{"formula": "monoclinic Sn2LaSrAs", "sg": "#11", "xc": "r2SCAN+rVV10", "mean atomic volume [Å³ per atom]": 31.2}